In3AlCdMgS8 (#160)
functional: PET-OMAD-S (machine-learned potential)
bulk modulus: 72 GPa

beta-cobalt aluminide
functional: SevenNet-l3i5 (machine-learned potential)
formation energy: -0.6 eV/atom
lab value: formation enthalpy = -26.4 kcal/mol (CsCl type)

Ni20B6Sn3 (#225), iron dopant on a nickel site (3-fold site), 1 of 20 replaced
functional: r²SCAN
remark: doubtful: the moment doesn't fit the electron count, so bands are partly filled on this k-mesh
net spin moment of the cell: 2.891 μB
largest spin moment on one atom: 2.303 μB

Zr4Co4BiSb3 (zirconium cobalt bismuth antimonide) (#215)
functional: PET-OMat-S (machine-learned potential)
formation energy: -0.7 eV/atom

Ga3PAsSb (#156)
functional: PBEsol
lowest optical phonon at the zone centre (negative if imaginary): 46.18 cm⁻¹

delafossite CuLaO2 (11-20) surface (#166), 7.6 Å slab
functional: PBE+U
remark: doubtful: it includes the strain energy of another functional's geometry
surface energy: 0.7 J/m2

CuPt-type AlInP2 (11-20) surface, 4.0 Å slab
functional: PBE
electron affinity: 3.8 eV

K6MgO4 (potassium magnesium oxide) (#186), neutral potassium-on-magnesium antisite defect, supercell size: 44 atoms, reference: pure elements
functional: PBEsol
formation energy: 4.7 eV

InGa3O6 (R3), Cd substituting for Ga (site 2 of 3), 1 in 12
functional: PET-OMat-S (machine-learned potential)
substitution energy: 2.8 eV

ZnSrPF (100) surface (#129), 8.1 Å slab
functional: vdW-DF2
computed smallest direct gap: 1.350 eV

TaWS4 (tantalum tungsten sulfide) (#164), neutral sulfur vacancy (site 1 of 4), 36 atoms/cell
functional: PBE+D3(BJ)
mean outward shift of the defect site's first shell of neighbours: 0.167 Å
largest shift of a host atom: 0.373 Å

GaInSeTe (#156)
functional: PBE+D3(BJ)
remark: without LO-TO splitting
highest zone-center phonon frequency: 251 cm-1

rock-salt ZrN (Fm-3m), (001) surface, 15.9 Å film
functional: optB88-vdW
density of states within about 0.2 eV of the Fermi level: 0.345 states/eV per atom

Bi2Te3 (bismuth telluride) (#166)
functional: HSE06@PBE
computed smallest direct gap: 0.536 eV
lab value: smallest direct gap = 0.18 eV

Si7Ge (#8)
functional: PET-OMat-S (machine-learned potential)
volume: 21 Å³/atom

alpha-Ta5Si3 (I4/mcm), Ge substituting for Si (9-fold site), 16.7% Ge
functional: PBE
density of states within about 0.4 eV of the Fermi level: 0.378 states/eV per atom

tetragonal FeTe (P4/nmm), sheet, 3 layers
functional: rev-vdW-DF2
net magnetic moment: 1.0 μB/atom

4H-zinc sulfide (10-10) surface, 10.0 Å slab
functional: HSEsol
electron affinity: 3.6 eV
lab value: ZnS (phase not stated): electron affinity = 3.9 eV (300 K)

rock-salt titanium nitride
functional: PBE
density of states within about 0.2 eV of the Fermi level: 0.422 states/eV per atom
mean Fermi velocity: 7.051 10⁵ m/s

Ti4MoAl3 intermetallic (#8), niobium dopant on a titanium site (next to 6 Al and 8 Ti), doped with 6.25% niobium, biaxially strained by -3% in the ordered crystal's own (100) plane
functional: PBEsol
lattice constant a: 10.33 Å
lattice constant b: 8.850 Å
lattice constant c: 2.723 Å
mean distance from the doped site to its 14 nearest neighbours: 2.921 Å
change in volume per atom: -0.066 %

stishovite (SiO2) (P42/mnm), neutral O vacancy, 24-atom cell, O-rich
functional: SevenNet-0 (machine-learned potential)
formation energy: 7.3 eV

MoWS4 (molybdenum tungsten sulfide) (#12), two-dimensional structure, 3-layer slab
functional: LDA
electron affinity: 4.5 eV

BiSb3Se3Te3 (#8), two-dimensional structure, 2-layer slab
functional: r²SCAN
remark: doubtful
electron affinity: 4.9 eV

WTi3C4 (tungsten titanium carbide) (#166), neutral carbon self-interstitial, 32 atoms/cell
functional: LDA
density of states within about 0.4 eV of the Fermi level: 0.296 states/eV per atom